Pt3Ga7 (space group Im-3m), Ga and Pt on each other's sites, charge: 0 by r2SCAN → formation energy of a close antisite pair 1.98 eV
ZrVSi (space group P4/nmm), V and Zr on each other's sites, charge: 0 by r2SCAN → formation energy of a close antisite pair 2.20 eV
Mn₂La₂O₃Se₂ (space group I4/mmm, tetragonal), La–Mn exchange defect, charge: 0 by r2SCAN → formation energy of a close antisite pair 3.16 eV
β-GaCuO₂, Cu–Ga exchange defect, charge: 0 by r2SCAN → formation energy of a close antisite pair 0.50 eV
6H-perovskite Ru₂NdBa₃O₉ (space group P6₃/mmc, hexagonal), Ba–Nd exchange defect, charge: 0 by r2SCAN → formation energy of a close antisite pair 2.44 eV
cubic SnNb₃, Nb–Sn exchange defect, charge: 0 by r2SCAN → formation energy of a close antisite pair 0.56 eV
CoFe₇ (space group Immm, orthorhombic), Co–Fe exchange defect, charge: 0 by r2SCAN → formation energy of a close antisite pair 0.04 eV
Rh₂ZnO₄ spinel, Rh–Zn exchange defect, charge: 0 by r2SCAN → formation energy of a close antisite pair 1.80 eV
TaGdO₄ (space group P2/c, monoclinic), Gd–Ta exchange defect, charge: 0 by r2SCAN → formation energy of a close antisite pair 2.87 eV
Pd₅Ti₃ (space group P4/mmm, tetragonal), Pd–Ti exchange defect, charge: 0 by r2SCAN → formation energy of a close antisite pair 0.74 eV
MgCa₂O₃ (space group P3̄m1, trigonal), Ca–Mg exchange defect, charge: 0 by r2SCAN → formation energy of a close antisite pair 0.28 eV
Ni₂ZrSi₂ (space group I4/mmm, tetragonal), Ni–Si exchange defect, charge: 0 by r2SCAN → formation energy of a close antisite pair 2.13 eV